Simulation summary

compound, space group, functional, result
In5Bi3, Cmmm, r2SCAN+rVV10, DOS at the Fermi level 0.54 per eV per atom
AgCaPt, Cmcm, DFT (r2SCAN), shortest Pt–Ag bond length 2.79 angstrom; shortest Ca–Pt bond length 2.93 angstrom
Ba2Au3GaSb4, P-4m2, r2SCAN+rVV10, formation energy from the elements -0.64 eV atom⁻¹
GdFe(CN)6·4H2O, Cmcm, r2SCAN+rVV10 shifted to the HSE06 gap, photon energy at which the direct absorption coefficient reaches 1 μm⁻¹ 3.04 eV; calculated offset of the absorption onset above the band gap 0.26 eV; photon energy at which the direct absorption coefficient reaches 10 μm⁻¹ 4.54 eV; direct-transition absorption coefficient α(589 nm) 0.00 per μm; ideal PCE at 0.5 μm absorber thickness (direct transitions only) 1.9 %